Cd5S3Se2(100) slab (Imm2, No. 44), 8.4-Å-thick slab | r2SCAN | E_surf 0.41 J/m²
Zr2ZnAl(100) slab (I4/mmm, No. 139), 4.3-Å-thick slab | HISS (remark: doubtful: it includes the strain energy of another functional's geometry) | E_surf 1.78 J/m²